zirconium silicate (I41/amd), phosphorus-aluminum pair (P_Si–Al_Si), charge +1, spin 1/2, about Cs symmetry, nucleus: O with 1 Al at 1.81 Å and 2 Zr at 2.23 to 2.34 Å, with the most spin
functional: DD-PBE0 on HSE06 geometries
a_iso(¹⁷O): -48.0 MHz
¹⁷O anisotropic hfi parameter (A∥ − a)/2: -127 MHz
¹⁷O NQCC: -14.8 MHz
site spin magnetisation (Voronoi-cell integration): 0.861 electrons

reaction Rh(acac)(cod)* → Rh(acac)* + cod* on Rh(211) precovered with 7.9 NH per nm², 1.78 nm² cell, acac: acetylacetonate, cod: 1,5-cyclooctadiene
functional: harmonic transition-state theory on RPBE//rev-vdW-DF2
remark: the surface itself rearranges; the path may rise further; only an estimate, as no saddle converged; may be too fast, as any rise to the separated fragments isn't counted
base-10 logarithm of the reaction probability per incident gas molecule at 300 °C, if not blocked by the layer: -28.6

the reaction CH3CH2I* → C2H5* + I* on Mo(110) precovered with 1.8 CH2CHCHCH2 per nm², 1.12 nm² cell
functional: harmonic transition-state theory on RPBE//rev-vdW-DF2
remark: the layer has a lower arrangement that the search missed; any barrier to entering the layer is left out; the saddle is mainly another motion than the bond's breaking; further bonds break past the saddle
base-10 logarithm of the reaction probability per incident gas molecule at 300 °C, if not blocked by the layer: -2.7

fluorine interstitial defect in a-Ga-Zn-O, Ga/Zn = 1/2, mean over sites
functional: HSE06 (relaxed in HSE06) + transition-state theory with r2SCAN prefactors
remark: a learned potential made the glass; not checked against measurements; a lower hop is often missed; one hop doesn't show how mobile it is
lg of the lowest-barrier F migration-hop rate in s⁻¹, charge -1, at 100 °C: 1.5
lg of the lowest-barrier F migration-hop rate in s⁻¹, charge -1, at 250 °C: 4.8
lg of the lowest-barrier F migration-hop rate in s⁻¹, charge -1, at 400 °C: 6.7